In-Ga-O in the amorphous phase (In:Ga at. ratio 1:5), O atom (bonded to 2 In and 2 Ga at 1.89 to 2.26 Å), quenched sample no. 2, free of defects by LAK on r²SCAN geometries (remark: such values missed their lab check; a learned potential made the glass) → quadrupole coupling C_Q of ¹⁷O -2.10 MHz
2×1-reconstructed Si(100) with both atoms of each dimer terminated by one Cl apiece, reaction SnCl4 → SnCl3* + Cl* (opening one of the surface's Si-Si bonds), lateral cell area: 1.18 nm² by optB88-vdW//r²SCAN+rVV10 (remark: r2SCAN+rVV10 missed its lab check on barriers; a lower path may exist; its electronic state is in doubt) → activation barrier (from the adsorbed state) 2.02 eV, transition-state energy (relative to the separated reactants) 1.58 eV
wurtzite-type ZnO with beryllium substituted on 50% of the cation sites, zero external stress, random alloy modelled by one Zn24Be24O48 SQS by DFT-HSE06 (remark: the same calculation in r2SCAN+rVV10 missed its lab check) → optical permittivity perpendicular to c 3.35, optical permittivity along c 3.42
dissociative ionization of gaseous SiFCl2Br into SiFCl2 + Br⁺ + 2 e⁻ by electron impact by ωB97M-V//ωB97X-D3(BJ) (remark: not checked against measurements) → thermochemical threshold energy at 0 K 15.74 eV
amorphous InGaZnO_x (In/Ga/Zn molar ratio 1/3/6), Zn atom (neighbours O at 1.92, 1.95 and 2.00 Å; nearest metal Zn at 2.93 Å; 1.85 Å from the defect) at an O vacancy (charge +1; the missing O was bonded to 1 Ga and 3 Zn; nearest metals Ga at 1.8 Å, Zn at 1.9 Å, Zn at 2.1 Å, Zn at 2.6 Å and Zn at 3.3 Å) by DFT-r2SCAN (remark: a learned potential made the glass; this form is never the stable one in HSE06) → net s spin on the atom (in its PAW sphere) 0.030 electrons, net p spin on the atom (in its PAW sphere) 0.037 electrons, net d spin on the atom (in its PAW sphere) 0.010 electrons
Sc–Cu pair (neutral atoms, isolated), lowest state found, a positive value means Cu is the positive end of the dipole by scalar-relativistic r²SCAN → dipole moment (1.1 Å apart) -5.63 D, dipole moment (1.2 Å apart) -5.31 D, dipole moment (1.3 Å apart) -5.06 D, dipole moment (1.4 Å apart) -4.97 D, dipole moment (1.5 Å apart) -4.97 D, dipole moment (1.6 Å apart) -5.04 D
gaseous Zr(MeCp)2Me(OMe)⁺, doublet, cation of: methoxo(methyl)bis(methylcyclopentadienyl)zirconium by ωB97X-D3(BJ) → Hirshfeld spin population on each methylcyclopentadienyl ligand 0.01, Hirshfeld spin population on the methyl ligand 0.81, Hirshfeld spin population on the methoxo ligand 0.01
amorphous InGaZnO_x (In/Ga/Zn molar ratio 1/3/2), O atom (neighbours Ga at 1.84 Å (which has 4 O), Ga at 1.88 Å (3 O), Zn at 2.00 Å (4 O); 2.92 Å from the defect) at an O vacancy (charge +1; the missing O was bonded to 2 Ga and 2 Zn; nearest metals Zn at 1.6 Å, Ga at 1.8 Å, Ga at 2.3 Å, Zn at 2.4 Å and Ga at 3.4 Å) by LAK on r²SCAN geometries (remark: a learned potential made the glass; this form is never the stable one in HSE06) → net s spin on the atom (in its PAW sphere) 0.007 electrons, net p spin on the atom (in its PAW sphere) 0.056 electrons
zinc indium gallium oxide (ZnInGaO4) [#160], Al_Zn center by DD-RSH-CAM (remark: a further charge may be stable; this method missed its lab check) → highest stable charge 1 e, lowest stable charge 0.00 e
parallel bilayer of BN in Ab Ab stacking, under 0.5 GPa of vertical compressive stress, atomic planes lettered upward, capitals mark anions by HSE06-D3(BJ) on r²SCAN+rVV10 geometries (remark: not checked against measurements; sensitive to the layer spacing, which this method didn't relax) → energy (enthalpy) relative to Ab Bc stacking 26.60 meV per unit cell
the coincidence interface of RuAl(110) with Ti-terminated TiN(111), matched at 13:21 surface cells, rotated by 11.3°, TiN strained by 1.7% and -1.2% by DFT-r2SCAN (remark: not checked against measurements; an idealized interface) → work of cleaving inside the RuAl, leaving its interfacial layer attached 4.18 J/m²
acid hydrolysis of the Si–N bond in the silicon nitride cluster model Si(NHSiH3)3-NH2 by H3O⁺ in aqueous solution, microsolvated by 3 extra waters, 1 mol/L etchant, associative route by ωB97M-V/C-PCM//B3LYP-D4 (remark: this method missed its lab check) → Gibbs energy of the reactant complex relative to the separated reactants (25 °C) -22.6 kJ/mol, Gibbs energy of the first transition state relative to the separated reactants (Si-O forms, 25 °C) 14.6 kJ/mol, Gibbs energy of the intermediate relative to the separated reactants (adduct, 25 °C) 3.3 kJ/mol, Gibbs energy of the second transition state relative to the separated reactants (Si-N breaks and H transfer, 25 °C) 16.6 kJ/mol, Gibbs energy of the product complex relative to the separated reactants (25 °C) -77.5 kJ/mol
third transition state in the aqueous cleavage of the Si-O bond of Si(OH)2F-OSi(OH)3 (a cluster model of SiO2) by water, 3 further explicit waters, in pure water, associative path; at this point: H transfer by ωB97M-V/SMD//B3LYP-D4 → Si-O Wiberg bond order (bond to the leaving group) 0.42, intrinsic atomic orbital charge on the central Si 1.92 e, intrinsic atomic orbital charge on the leaving O -0.92 e
iron aluminum silicide (Fe3Al2Si4) [#63], after r2SCAN structural relaxation, unit cell with a < c < b by HSE06 + Boltzmann transport with a constant mean free path (remark: the same calculation in r2SCAN missed its lab check; so anisotropic that a polycrystal's value can lie far from the mean; numerically unsure, as it hardly conducts in one direction) → apparent carrier density from the size of the mean Hall coefficient at 295 K 0.231 ×10²² cm⁻³
Si4O5N2 in the amorphous state, one CO2 molecule, at the migration bottleneck of one glass model, inside a ring with 6 Si, 1 N and 5 O members, centred 1.97 Å from the nearest atom before gas insertion, tightest contact 2.43 Å from guest C to host O by r²SCAN+rVV10 (remark: not checked against measurements; a learned potential made the glass; for the intact gas, which may also react with the glass) → barrier to permeation (highest point of the easiest path through the glass, relative to the free gas) 1.39 eV, barrier to diffusion (highest point of the easiest path through the glass, relative to the lowest site) 1.93 eV, zero-point correction to the barrier to permeation 0.05 eV
P substituting for Rh at the Σ3 (111)[1-10] symmetric tilt grain boundary in CsCl-type RhAl, most stable site, one solute atom per 0.61 nm² by DFT-r2SCAN → shortest P-Rh distance from the solute 2.34 Å, shortest P-Al distance from the solute 2.58 Å, Voronoi volume of the P solute 14.3 Å³
product complex of the gas-phase ligand exchange TiCpCl3 + Al(CH3)3 → Ti(CH3)CpCl2 + Al(CH3)2Cl, S = 0 by r²SCAN-D4//ωB97X-D3(BJ) (remark: not checked against measurements) → enthalpy at 298 K relative to the separated reactants -61.3 kJ/mol
vacant O site near the boundary between non-crystalline HfO2 and non-crystalline In2O3, 2.0 Å into the amorphous HfO2 from interface 1, total charge +2, reaction: H in the O vacancy + H on a nearby anion → the vacancy + H2 by r²SCAN + transition-state theory with a kT/h prefactor (remark: one path at one site in one model; the H2 is bound to the site; not checked against measurements) → log10 of the zero-point-corrected forward rate per second (at 125 °C) 3.0, log10 of the zero-point-corrected forward rate per second (at 400 °C) 7.3
amorphous Al2O3 with 7.2×10¹⁴ OH/cm², reaction O-H* + BuCHCH2 → O-(BuCHCH2·H)* (BuCHCH2 = 1-hexene), lateral cell area: 1.11 nm² by ωB97M-V//r²SCAN+rVV10 (remark: r2SCAN+rVV10 missed its lab check on barriers; one patch of a glass that a learned potential made; the slab has a lower form) → activation barrier (from the adsorbed state) 1.83 eV, transition-state energy (relative to the separated reactants) 1.05 eV
gas-phase reaction PCl3 + NH3 → PCl2(NH2) + HCl by transition-state theory on PBE0-D3(BJ) (remark: not checked against measurements; the barrier from the reactants' complex may be much higher) → log10 of the rate per molecule in s⁻¹ under 100 Pa of the co-reactant (200 °C) -0.7, log10 of the rate per molecule in s⁻¹ under 100 Pa of the co-reactant (300 °C) -0.1, log10 of the rate per molecule in s⁻¹ under 100 Pa of the co-reactant (400 °C) 0.3
the gas-phase dissociative ionization e⁻ + APTES → CH3CH2OSi(OCH2CH3)CH2CH2CH2NH2 + OEt⁺ (rearranged) + 2 e⁻, parent molecule: (3-aminopropyl)triethoxysilane by ωB97M-V//ωB97X-D3(BJ) (remark: not checked against measurements) → thermochemical threshold energy at 0 K 11.46 eV
C–W pair (neutral atoms, isolated), lowest-lying state found, central collision (b = 0), energy in the centre-of-mass frame by scalar-relativistic MP2 (remark: not checked against measurements; lacks spin-orbit coupling, which matters here) → distance of closest approach (at 1 eV) 1.316 Å, distance of closest approach (at 3 eV) 1.279 Å, distance of closest approach (at 10 eV) 1.186 Å, distance of closest approach (at 30 eV) 1.039 Å, distance of closest approach (at 100 eV) 0.836 Å
amorphous InGaZnO_x (In/Ga/Zn molar ratio 2/1/1), In atom (bonded to 6 O at 2.07 to 2.54 Å), quenched sample no. 3, free of defects by r²SCAN with semicore states (remark: such values missed their lab check, which had only other elements; a learned potential made the glass) → quadrupole coupling C_Q of ¹¹⁵In -333 MHz
dimerized Si0.5Ge0.5(100)-(2×1) with all dimer atoms singly capped by hydrogen, etch step (*Si)Ge(OH)3 + H2O(g) → *SiH + Ge(OH)4(g) (H2O breaking the last Ge-Si back bond; once the site has reacted with 2 H2O), surface Ge with pre-reaction bonds to O of 1.78, 1.79 and 1.80 Å and to Si of 2.39 Å, of which the 2.39 Å one breaks, lateral cell area 1.22 nm² by r²SCAN+rVV10 (remark: one random arrangement of the alloy; the saddle covers only part of the step) → change in the cell's outward dipole (at the transition state, from the surface before the step) 0.27 e Å, Hirshfeld charge of the reacting Si atom (at the transition state) -0.12 e, Hirshfeld charge of the reacting Ge atom (at the transition state) 0.66 e, Hirshfeld charge of the reacting O atom (at the transition state) -0.13 e, Hirshfeld charge of the reacting H atom (at the transition state) 0.14 e
aqueous cleavage of the B-N bond of B(OH)2-NHB(NH2)2 (a cluster model of boron nitride) by HF, microsolvated by 3 extra waters, 1 mol/L etchant, associative route, not the most favorable path found by r²SCAN-D4/SMD//B3LYP-D4 (remark: this method missed its lab check) → Gibbs energy barrier at 25 °C (largest rise from the reactants or any minimum reached first) 44.8 kJ/mol
third transition state for Si–N bond cleavage by aqueous HF2⁻ in the silicon nitride cluster model Si(NH2)3-NHSiF3, 3 further explicit waters, etchant at 1 mol/L, associative path; at this point: Si-N breaks and H transfer by ωB97M-V/SMD//B3LYP-D4 → Si-N Wiberg bond order (bond to the leaving group) 0.39, intrinsic atomic orbital charge on the central Si 1.76 e, intrinsic atomic orbital charge on the leaving N -1.11 e
t-ZrO2:Er (P42/nmc) with 6.25% Er on the cation sublattice and 1.56% charge-compensating V_O on the O sublattice, in-plane cell vectors of the polar phase's (111) plane scaled by -2% biaxial strain, own orientation of lowest energy, one special quasi-random Zr30Er2O63 cell by HSE06 on r²SCAN+rVV10 geometries (remark: not checked against measurements; 4f levels left out) → computed band gap (counting any defect levels) 5.65 eV
vacuum-separated ZrO2 (011) slab containing 8 cation planes and constructed from the non-centrosymmetric orthorhombic structure (space group Pca2_1), polar axis along c, 1×2 cell, OH⁻ added to the positive face and H⁺ to the negative face, 3 of each per 76 Å² cell by one-shot HSE06 on r²SCAN+rVV10 orbitals and geometries (remark: not checked against measurements) → energy of the crystal that it was cut from relative to the bulk monoclinic (P21/c) phase 62.4 meV per cation
Rh2Si [Pnma], Si on Rh's site paired with one Rh vacancy by DFT-r2SCAN (remark: this method missed its lab check on diffusion in compounds) → migration barrier (along c) 1.26 eV, activation energy of diffusion, formation plus migration (along c, stoichiometric crystal at 300 °C) 5.08 eV, migration barrier counted from the lowest metastable state on its path (along c) 1.18 eV
the gas-phase dissociative ionization e⁻ + SiMe2(NCO) → SiMe(NCO)⁺ + CH3 + 2 e⁻ by r²SCAN-D4//ωB97X-D3(BJ) (remark: not checked against measurements) → thermochemical threshold energy at 0 K 10.55 eV
Na–Fe pair (neutral atoms, isolated), unrestricted formalism, lowest electronic state obtained by scalar-relativistic r²SCAN (remark: spin-contaminated, so the true ground state's may differ) → net number of unpaired spins (2.2 Å apart) 3, net number of unpaired spins (2.4 Å apart) 3
C at the Σ11 (113)[1-10] symmetric tilt grain boundary in bcc Mo, solute coverage of one atom per 0.99 nm² by DFT-PBEsol (remark: only its sign in r2SCAN was checked against measurements) → Rice-Wang change in the work of separation per solute atom (negative if embrittling) (solute at its most stable site on either fracture surface) 0.73 eV